First-principles data

clean TiN(100), reaction Mo(CO)6 → Mo(CO)5* + CO*, simulation cell cross-section 1.16 nm²; r2SCAN+rVV10 (remark: an unconfirmed saddle); minimum possible magnitude of the transition state's imaginary frequency 164 cm⁻¹; zero-point energy correction to the transition-state energy relative to the separated reactants -0.05 eV
bare cubic TaN(100), distorted, reaction HfCp(OMe)3 → Hf(C5H5)(OMe)2* + OMe* (HfCp(OMe)3 = (cyclopentadienyl)trimethoxohafnium), simulation cell cross-section 1.54 nm²; r2SCAN+rVV10 (remark: a structure isn't fully relaxed; the ideal slab's distortion is peculiar to this cell); minimum possible magnitude of the transition state's imaginary frequency 80 cm⁻¹
clean (110) facet of W, reaction WF6 → WF5* + F*, simulation cell cross-section 1.13 nm²; r2SCAN+rVV10; minimum possible magnitude of the transition state's imaginary frequency 19 cm⁻¹; zero-point energy correction to the transition-state energy relative to the separated reactants 0.01 eV
clean (110) facet of Mo, reaction C5H9O* + H2 → C5H10O + H* at a full inhibitor layer of pivalic acid (bound by tBuCOOH → C5H9O* + O* + ½ H2; 2.6 per nm²), simulation cell cross-section 1.54 nm²; r2SCAN+rVV10; minimum possible magnitude of the transition state's imaginary frequency 773 cm⁻¹; zero-point energy correction to the transition-state energy relative to the separated reactants 0.07 eV
Cl/NH-terminated β-Si<sub>3</sub>N<sub>4</sub>(0001) (6.0 Cl nm⁻², 6.0 NH nm⁻²), reaction N-H* + HfCp(NMe2)3 → N-Hf(C5H5)(NMe2)2* + HNMe2 (HfCp(NMe2)3 = (cyclopentadienyl)tris(dimethylamido)hafnium), simulation cell cross-section 1.50 nm²; r2SCAN+rVV10 (remark: an unconfirmed saddle); minimum possible magnitude of the transition state's imaginary frequency 1538 cm⁻¹
clean (111) facet of Rh, reaction MoO2Cl2 → MoOCl2* + O*, simulation cell cross-section 0.99 nm²; r2SCAN+rVV10 (remark: r2SCAN+rVV10's magnetism here may be an artefact); minimum possible magnitude of the transition state's imaginary frequency 31 cm⁻¹
amorphous HfO2 with 6.7 OH per nm², reaction O-H* + Hf(NEtMe)4 → O-Hf(NEtMe)3* + HNEtMe (Hf(NEtMe)4 = tetrakis(ethylmethylamido)hafnium), 1.19 nm² cell; r2SCAN+rVV10 (remark: one patch of a glass that a learned potential made); minimum possible magnitude of the transition state's imaginary frequency 341 cm⁻¹; zero-point energy correction to the transition-state energy relative to the separated reactants 0.07 eV
Ru(0001), with a quarter layer of O in hcp hollows (2×2), reaction MoCl5 → MoCl4* + Cl*, 1.01 nm² cell; r2SCAN+rVV10; minimum possible magnitude of the transition state's imaginary frequency 78 cm⁻¹; zero-point energy correction to the transition-state energy relative to the separated reactants 0.02 eV
H–Si(110) (every top-layer Si singly H-terminated), reaction Si-H* + Hf(NEtMe)4 → Si-Hf(NEtMe)3* + HNEtMe (Hf(NEtMe)4 = tetrakis(ethylmethylamido)hafnium), simulation cell cross-section 1.25 nm²; r2SCAN+rVV10; minimum possible magnitude of the transition state's imaginary frequency 1008 cm⁻¹; zero-point energy correction to the transition-state energy relative to the separated reactants 0.00 eV
alpha-cristobalite SiO<sub>2</sub>(101) with 4.9 surface hydroxyls per nm² present as single silanols, reaction O-H* + Hf(MeCp)2Me(OMe) → O-Hf(MeCp)2(OMe)* + CH4 (Hf(MeCp)2Me(OMe) = methoxo(methyl)bis(methylcyclopentadienyl)hafnium), simulation cell cross-section 1.63 nm²; r2SCAN+rVV10; minimum possible magnitude of the transition state's imaginary frequency 335 cm⁻¹
AlN(0001), with NH2 on three in four of the top Al atoms and NH3 on the rest, carrying the product of Mo(cht)(CO)3 → Mo(cht)(CO)2* + CO, reaction Mo(cht)(CO)2* + H2 → Mo(cht)(CO)2(H2) (which leaves the surface), 1.00 nm² cell; r2SCAN+rVV10 (remark: an unconfirmed saddle; the polar slab has an unscreened field); minimum possible magnitude of the transition state's imaginary frequency 248 cm⁻¹; zero-point energy correction to the transition-state energy relative to the separated reactants 0.06 eV
Si0.5Ge0.5(100)-(2×1), with one H on each dimer atom, reaction Si-H* + MoF6 → Si-MoF5* + HF, 1.22 nm² cell; r2SCAN+rVV10 (remark: a structure isn't fully relaxed; one random arrangement of the alloy); minimum possible magnitude of the transition state's imaginary frequency 784 cm⁻¹